DFT results

With MEAM (force field), we obtain for Nb<sub>5</sub>Fe (P4/mmm, no. 123) a lowest Γ-point phonon frequency excluding acoustic modes (imaginary reported as negative) of 62.50 cm^-1.
With MACE-MPA-0 (machine-learned potential), we obtain for LiCdGaTe<sub>3</sub> (Cm, no. 8) a lowest Γ-point phonon frequency excluding acoustic modes (imaginary reported as negative) of 37.52 cm^-1.
Calculations on ordered PbGeSe0.5S0.5Te (Pm) with PBEsol yield a lowest Γ-point phonon frequency excluding acoustic modes (imaginary reported as negative) of -48.83 cm^-1.
Calculations on lead metatantalate (PbTa<sub>2</sub>O<sub>6</sub>) (P4/mmm, no. 123) with r2SCAN (remark: doubtful: two programs disagree under PBEsol) yield a lowest Γ-point phonon frequency excluding acoustic modes (imaginary reported as negative) of -57.13 cm^-1.